Calculated properties

According to r²SCAN, an AgNi electrode on a-Al₂O₃ (remark: a learned potential made the glass; this method failed a lab check: effective work function on HfO₂) has an effective work function (EWF) of 4.055 eV. According to r²SCAN, a crystalline Ta₃HfN₄ electrode on a-ZrO₂, with 4.5 O/nm² at the interface (remark: a learned potential made the glass; this method failed its lab check) has an effective work function (EWF) of 4.105 eV. At the r²SCAN level, a largely disordered HfPt electrode on a-HfO₂, with 2 O/nm² at the interface (remark: a learned potential made the glass; this method failed its lab check) shows an effective work function (EWF) of 3.709 eV. According to r²SCAN, a Hf₃Pt electrode on a-ZrO₂ (remark: a learned potential made the glass; this method failed a lab check: effective work function on HfO₂) has an effective work function (EWF) of 3.670 eV. At the r²SCAN level, an Y₃Os electrode on a-ZrO₂ (remark: a learned potential made the glass; this method failed a lab check: effective work function on HfO₂) shows an effective work function (EWF) of 3.537 eV. At the r²SCAN level, a crystalline Ta₃YN₄ electrode on a-ZrO₂ (remark: a learned potential made the glass; this method failed its lab check) shows an effective work function (EWF) of 3.744 eV. According to r²SCAN, a largely disordered BeTa electrode on a-ZrO₂ (remark: a learned potential made the glass; this method failed its lab check) has an effective work function (EWF) of 3.651 eV. At the r²SCAN level, Ir3Hf on amorphous HfO2 (remark: a learned potential made the glass; this method failed a lab check: effective work function on HfO₂) shows an effective work function (EWF) of 4.246 eV. At the r²SCAN level, crystalline TaWN2 on amorphous HfSiO4 (remark: a learned potential made the glass; this method failed its lab check) shows an effective work function (EWF) of 4.828 eV. According to r²SCAN, NiSi on amorphous HfO2 (remark: a learned potential made the glass; this method failed a lab check: effective work function on HfO₂) has an effective work function (EWF) of 3.995 eV. At the r²SCAN level, AlLu on amorphous Al2O3 (remark: a learned potential made the glass; this method failed a lab check: effective work function on HfO₂) shows an effective work function (EWF) of 3.542 eV. According to r²SCAN, a crystalline WC electrode on a-HfO₂, with 7 O/nm² at the interface (remark: a learned potential made the glass; this method failed its lab check) has an effective work function (EWF) of 4.527 eV. At the r²SCAN level, crystalline Nb3VN4 on amorphous HfO2 with 7 O/nm² between them (remark: a learned potential made the glass; this method failed its lab check) shows an effective work function (EWF) of 5.179 eV. At the r²SCAN level, a W₃Os electrode on a-SiO₂ (remark: a learned potential made the glass) shows an effective work function (EWF) of 4.253 eV and an electrode work function (WF) after interface cleavage of 4.359 eV. At the r²SCAN level, a crystalline W₃ScN₄ electrode on a-HfO₂, with 2 O/nm² at the interface (remark: a learned potential made the glass; this method failed its lab check) shows an effective work function (EWF) of 4.134 eV. According to r²SCAN, a BaSr electrode on a-SiO₂ (remark: a learned potential made the glass) has an effective work function (EWF) of 2.878 eV and an electrode work function (WF) after interface cleavage of 2.371 eV. According to r²SCAN, crystalline OsRu on amorphous HfO2 with 4.5 O/nm² between them (remark: a learned potential made the glass; this method failed its lab check) has an effective work function (EWF) of 5.136 eV. According to r²SCAN, a Zr₃Au electrode on a-HfO₂ (remark: a learned potential made the glass; this method failed a lab check: effective work function on HfO₂) has an effective work function (EWF) of 3.491 eV. According to r²SCAN, an AlMo electrode on a-ZrO₂ (remark: a learned potential made the glass; this method failed a lab check: effective work function on HfO₂) has an effective work function (EWF) of 3.771 eV. At the r²SCAN level, a NbSi₃ electrode on a-HfO₂ (remark: a learned potential made the glass; this method failed a lab check: effective work function on HfO₂) shows an effective work function (EWF) of 3.687 eV. At the r²SCAN level, a BaCr electrode on a-ZrO₂ (remark: a learned potential made the glass; this method failed a lab check: effective work function on HfO₂) shows an effective work function (EWF) of 3.565 eV. According to r²SCAN, a crystalline PtTa electrode on a-ZrO₂, with 4.5 O/nm² at the interface (remark: a learned potential made the glass; this method failed its lab check) has an effective work function (EWF) of 4.288 eV. At the r²SCAN level, a crystalline Pt₃Ta electrode on a-HfO₂, with 4.5 O/nm² at the interface (remark: a learned potential made the glass; this method failed its lab check) shows an effective work function (EWF) of 5.450 eV. At the r²SCAN level, crystalline IrRu on amorphous HfO2 with 7 O/nm² between them (remark: a learned potential made the glass; this method failed its lab check) shows an effective work function (EWF) of 5.754 eV.